Computed values

PBE predicts that Ru₂IrNi in P3m1, trigonal has a calculated density of 14.06 g/cm³, a mean NN distance of 2.597 Å, a cell parameter a of 2.710 Å, a cell length c of 8.408 Å and an average of the 12 shortest interatomic distances from the Ir site of 2.678 Å.

GW (G0W0@PBE) gives Li₄Cl₃Br in C2/m, monoclinic a calculated smallest valence-to-conduction band gap at the same k-point of 8.119 eV.

r2SCAN predicts that SnZrSe4 in I-4 has a formation energy of -0.78 eV/atom.

LDA gives Rb2LiOs2O6 in R-3 (remark: doubtful: it includes the strain energy of another functional's geometry) a formation energy of -1.51 eV/atom.

SCAN gives 1T-NbTe₂ in P3̄m1, trigonal (+3% biaxial strain in the (0001) plane) a near-Fermi-level density of states (DOS, window half-width ≈ 0.2 eV) of 0.648 states/eV per atom and an average Fermi velocity of 4.449 10⁵ m/s.

PBE+D3(BJ) predicts that WMo₃S₈ in Imm2, orthorhombic (+1% biaxial strain in the (010) plane, other dimensions held) has a hole conductivity effective mass (directional harmonic mean) of 0.669 m0, a strain energy Es of 2.812 meV atom⁻¹ and a mean in-plane stress σ∥ (positive = tensile) of 2.800 GPa.

PBE predicts that TaNb2P3 in Immm has a calculated density of 7.790 g/cm³, a mean NN distance of 2.499 Å, a cell parameter a of 3.588 Å, a lattice parameter b of 5.056 Å, a cell length c of 10.80 Å and an average of the 6 shortest interatomic distances from the P site of 2.539 Å.

PET-MAD-S 1.6+D3(BJ) (machine-learned potential) gives tetradymite-type Sb₂SeTe₂ (+1.5% uniaxial strain along [11-20]) a lowest optical phonon frequency at Γ (imaginary shown as negative) of 42.41 cm⁻¹.